{"compound": "PbSiCSn", "space_group": "R3m, #160", "method": "LAK", "electronic density of states near the Fermi level (within about 0.2 eV) [states/eV per atom]": 0.291}
{"compound": "simple cubic Ge", "method": "GGA-PBE", "electronic density of states near the Fermi level (within about 0.2 eV) [states/eV per atom]": 0.481, "mean magnitude of the group velocity on the Fermi surface [10⁵ m/s]": 14.15, "shear modulus (VRH average) [GPa]": 23.79, "aggregate Young's modulus Y (VRH) [GPa]": 64.08, "elastic stiffness constant C11 [GPa]": 149.4, "elastic stiffness constant C12 [GPa]": 29.89, "experimental value": "Ge (Fd-3m): shear modulus = 54.8 GPa, Young's modulus = 128 GPa"}
{"compound": "DyY", "space_group": "P-6m2", "method": "revPBE", "electronic density of states near the Fermi level (within about 0.2 eV) [states/eV per atom]": 7.932, "mean magnitude of the group velocity on the Fermi surface [10⁵ m/s]": 0.571, "degree of spin polarisation around E_F [%]": -82.26, "largest on-site spin moment [Bohr magnetons]": 4.713}
{"compound": "InBSb2", "space_group": "P-4m2, #115", "system": "under uniaxial strain of +1.5% in the [001] direction", "method": "GGA-PBEsol", "remark": "doubtful", "electronic density of states near the Fermi level (within about 0.2 eV) [states/eV per atom]": 0.147}
{"compound": "Ga3Ge2", "space_group": "R-3m, #166", "system": "cell parameters taken from Sn3Ge2", "method": "rVV10", "remark": "doubtful: a control may not isolate what it is meant to, or may not be quite as described", "electronic density of states near the Fermi level (within about 0.2 eV) [states/eV per atom]": 0.386}
{"compound": "Ga2CO", "space_group": "P-6m2", "method": "GGA-PBEsol", "electronic density of states near the Fermi level (within about 0.2 eV) [states/eV per atom]": 0.097, "shear modulus (VRH average) [GPa]": 67.59, "aggregate Young's modulus Y (VRH) [GPa]": 177.0, "elastic stiffness constant C11 [GPa]": 237.4, "elastic stiffness constant C12 [GPa]": 154.9, "elastic stiffness constant C13 [GPa]": 94.36}
{"compound": "rock-salt ScS", "space_group": "Fm-3m", "system": "+2% biaxial strain in the (001) plane", "method": "r²SCAN", "electronic density of states near the Fermi level (within about 0.2 eV) [states/eV per atom]": 0.545, "mean magnitude of the group velocity on the Fermi surface [10⁵ m/s]": 7.076, "strain energy [meV per atom]": 10.71, "average of the two in-plane principal stresses (tension taken as positive) [GPa]": 4.807}
{"compound": "LaB2C2", "space_group": "P4/mbm, #127", "system": "-1% isotropic strain within the (001) plane", "method": "GGA-PBEsol", "electronic density of states near the Fermi level (within about 0.2 eV) [states/eV per atom]": 0.193}
{"compound": "HgGaSn2O6", "space_group": "R3, #146", "method": "PBE+U", "electronic density of states near the Fermi level (within about 0.2 eV) [states/eV per atom]": 0.109}
{"compound": "TaWTe4", "system": "freestanding sheet", "method": "r²SCAN", "electronic density of states near the Fermi level (within about 0.2 eV) [states/eV per atom]": 0.573}
{"compound": "ZrTi3Si3Ge", "space_group": "Pm, #6", "system": "+1.5% biaxial (010) strain at constant perpendicular cell length", "method": "r²SCAN", "electronic density of states near the Fermi level (within about 0.2 eV) [states/eV per atom]": 0.289}
{"compound": "Ni3In2Bi2", "space_group": "C2/m, #12", "method": "r²SCAN+rVV10", "electronic density of states near the Fermi level (within about 0.2 eV) [states/eV per atom]": 0.475}
{"compound": "ZrTiGe2Si2", "space_group": "C2, #5", "system": "+3% biaxial (001) strain at constant perpendicular cell length", "method": "LDA (VWN)", "electronic density of states near the Fermi level (within about 0.2 eV) [states/eV per atom]": 0.374}
{"compound": "KFeSSe", "space_group": "Cc", "method": "r²SCAN", "remark": "not the ground state", "electronic density of states near the Fermi level (within about 0.2 eV) [states/eV per atom]": 0.319, "degree of spin polarisation around E_F [%]": 99.97, "largest on-site spin moment [Bohr magnetons]": 2.681}
{"compound": "HfVB2", "space_group": "Pmn21", "system": "+2.25% shear strain between [001] and [010]", "method": "GGA-PBEsol", "electronic density of states near the Fermi level (within about 0.2 eV) [states/eV per atom]": 0.413, "strain energy [meV per atom]": 3.204, "tangential stress [GPa]": 4.246}
{"compound": "Li2In2Sn2Sb3As", "space_group": "Fmm2, #42", "system": "cell parameters taken from Li2Ag2Sn2Sb3As", "method": "GGA-PBE", "electronic density of states near the Fermi level (within about 0.2 eV) [states/eV per atom]": 0.555}